Calculated properties

We ran DFT-PBEsol on Hf3Zn [Pm-3m] and found that its min. optical phonon freq. at Γ (imag. as negative) is 122.2 cm⁻¹.
When Ba2Cu [P-3m1] is calculated with DFT-HSE06, the min. optical phonon freq. at Γ (imag. as negative) is 51.43 cm⁻¹.
We ran DFT-r2SCAN on Cd3ZnSTe3 [R3m] (biaxial ε∥ = +3%, (11-20) plane) and found that its min. optical phonon freq. at Γ (imag. as negative) is 26.44 cm⁻¹.
We ran MACE-MPA-0 (machine-learned potential) on Hf2Au3Cu [P4mm] and found that its min. optical phonon freq. at Γ (imag. as negative) is 58.14 cm⁻¹.
We ran DFT-r2SCAN on Ba2Ca2Sb2O [I4/mmm] and found that its min. optical phonon freq. at Γ (imag. as negative) is 61.60 cm⁻¹, its κl,avg (300 K) is 3.039 W/mK, its κph(300 K) perpendicular to the c axis is 3.832 W/mK and its mean phonon thermal conductivity κph at room temperature, excluding phonon-isotope scattering is 3.058 W/mK.
When Sc2FeRuIn2 [Amm2] is calculated with DFT-r2SCAN, the min. optical phonon freq. at Γ (imag. as negative) is 112.5 cm⁻¹.
We ran DFT-HSE06 on MgScCu2 [Fm-3m] (biaxial ε∥ = +1%, (111) plane) and found that its min. optical phonon freq. at Γ (imag. as negative) is 85.35 cm⁻¹.
When ordered Hf0.5Zr0.5S2 [P2/m] (-1% strain applied along the [010] axis) is calculated with SevenNet-0+D3(BJ) (machine-learned potential), the min. optical phonon freq. at Γ (imag. as negative) is 27.01 cm⁻¹.
When Y3Si2 [R-3m] is calculated with HSE06+D3(BJ), the min. optical phonon freq. at Γ (imag. as negative) is 82.54 cm⁻¹.
We ran DFT-PBEsol on AlAsO4 [P2_1] and found that its min. optical phonon freq. at Γ (imag. as negative) is -37.32 cm⁻¹, its average high-frequency dielectric constant is 2.394 and its long-wavelength refractive index n∞ averaged over polarisation directions is 1.547. In the lab, AlAsO4 (trigonal, P3121) shows a refractive index of 1.596 (at 589.6 nm).
We ran DFT-PBEsol on Na2AgInSe2 [P-6m2] and found that its min. optical phonon freq. at Γ (imag. as negative) is -47.44 cm⁻¹.
We ran DFT-PBEsol on Ag2ZnSiO4 [Pc] and found that its min. optical phonon freq. at Γ (imag. as negative) is 39.55 cm⁻¹.
We ran DFT (LDA) on ordered Rb0.5Li0.5Br [R-3m] and found that its min. optical phonon freq. at Γ (imag. as negative) is 77.36 cm⁻¹, its average high-frequency dielectric constant is 3.206, its long-wavelength refractive index n∞ averaged over polarisation directions is 1.791 and its birefringence Δn (ne − no) is 0.028.
We ran DFT-PBEsol on KTiF5 [Immm] and found that its min. optical phonon freq. at Γ (imag. as negative) is 21.42 cm⁻¹, its average high-frequency dielectric constant is 2.114 and its long-wavelength refractive index n∞ averaged over polarisation directions is 1.454.
When Sc3N2 [R-3m] is calculated with HISS, the min. optical phonon freq. at Γ (imag. as negative) is 125.1 cm⁻¹.
When CaRuNiSi2 [I-4m2] is calculated with MACE-MPA-0 (machine-learned potential), the min. optical phonon freq. at Γ (imag. as negative) is 152.9 cm⁻¹.